Computed values

Crystal  Symmetry  System  observed  Functional  Result
La2CrAl3(10-10)  P63/mmc  9.9 Å thick film  -  DFT (PBEsol)  DOS near EF (about ±0.2 eV) 0.815 states/eV per atom; spin polarisation of the electronic states near the Fermi level -7.92 %; largest atomic spin magnetic moment 3.033 μ_B
Ba5Nb4O15  P-3m1  -  band gap = 3.85 eV (layered perovskite)  HSE06 hybrid DFT  calculated electronic band gap 4.27 eV